Calculated properties

| compound | space group | system | theory | remark | result |
|---|---|---|---|---|---|
| Ru substituting for Si at the coincidence interface of C54 TiSi2(001) with Si-terminated 3C-SiC(111) | - | most stable site, one solute atom per 0.59 nm², matched at 3:7 surface cells, rotated by 10.7°, SiC strained by 1.6% and 1%, with a the shortest axis and c the longest | r2SCAN meta-GGA | an idealized interface, with no sites tried inside the SiC | shortest Ru-Si distance from the solute 2.39 Å; shortest Ru-Ti distance from the solute 2.62 Å; net Bader charge of the Ru solute -0.99 e; Hirshfeld spin moment of the Ru solute 0.00 μ_B; Voronoi cell volume of the Ru solute 13.8 Å3 |
| germanium | Fd-3m | iron interstitial at the 30° Shockley partial, Burgers vector 1/6⟨112⟩, line along ⟨110⟩, glide plane (111), core structure: glide set, with its core atoms paired along the line, one defect per 16.1 Å of line | HSE06 on r2SCAN geometries | the same calculation in r2SCAN missed its lab check in Si; an electronic state is unsure | binding energy to the dislocation (positive = attractive) at a Fermi level 0.11 eV above the VBM 0.14 eV; binding energy to the dislocation (positive = attractive) at a Fermi level 0.61 eV above the VBM 0.81 eV |
| thermal ALD of Mo on Mo(110) from Mo(PhMe)2, then HI, then H2 | - | doses: 10 Pa for 2 s then 100 Pa for 10 s then 100 Pa for 10 s, with 5 s purges | a mean-field microkinetic model on RPBE//rev-vdW-DF2 (worse than guessing on published processes) | this model missed its lab check; the model has no sink for the precursor's carbon, so any that stays limits growth; no growth of Mo, with solid Mo2C favoured; that may be false, as this functional puts deposition too far uphill | net areal density of Mo atoms added per cycle at 300 °C 0.00 atoms/nm² |
| gas-phase dissociative electron attachment e⁻ + Ni(allyl)(hfac) → Ni(allyl)⁻ + hfac | - | hfac: hexafluoroacetylacetonato | ωB97M-V//ωB97X-D3(BJ) | not checked against measurements | thermochemical onset at 0 K 4.27 eV |
| the aqueous cleavage of the Si-O bond of Si(OH)2-O in the ring Si(OH)2O(SiH2O)4 (a cluster model of SiO2) by OH⁻ with N(CH3)4⁺ | - | 3 further explicit waters, etchant at 1 mol/L, its parts already together, associative path | PBE0-D3(BJ)/SMD//B3LYP-D4 | this method missed its lab check | largest free energy barrier at 25 °C measured from the reactants or any preceding minimum 70.8 kJ/mol; log10(k<sub>Eyring</sub>/s⁻¹) per bond at 25 °C with 1 mol/L pre-associated etchant 0.4 |
| w-aluminum nitride | - | C<sub>N</sub>–C<sub>N</sub> pair, in its lowest form at each charge | r2SCAN meta-GGA | not checked against measurements | defect relaxation volume for q = 0 6.2 Å3; strain derivative of the formation energy in charge state 0 under tensile biaxial strain in the (001) plane -245 meV/%; rate of change of the formation energy with uniaxial-stress tensile strain along [100], q = 0, lowest value over orientations -103 meV/%; rate of change of the formation energy with uniaxial-stress tensile strain along [100], q = 0, highest value over orientations -79 meV/% |
| amorphous Ga-Zn oxide (Ga:Zn = 1:5) | - | O atom (bonded to 1 Ga and 2 Zn; 3.69 Å from the defect) at interstitial H (charge +1; as a hydroxyl; nearest metals Zn at 2.4 Å, Zn at 2.5 Å, Zn at 2.6 Å, Zn at 2.6 Å and Ga at 2.8 Å) | HSE06 on r2SCAN geometries | such values missed their lab check; a learned potential made the glass | ¹⁷O quadrupole coupling C_Q (eQV_zz/h) 5.07 MHz |
| diamond (Fd-3m) with Bi on 3.12% of the C sites (5.5×10²¹ cm⁻³) | - | periodic array of neutral dopants, at the undoped r2SCAN lattice, no spin-orbit coupling | HSE06 on r2SCAN geometries | not checked against measurements; dopant states pin the Fermi level, so the carrier count is an estimate | Fermi level position above the conduction band edge of the undoped host in the rigid-band approximation (RBA) at the same electron count 0.164 eV; density of states at the Fermi energy for a rigid-band model of the pristine host with equal electron density 5.7e+21 per eV per cm³ |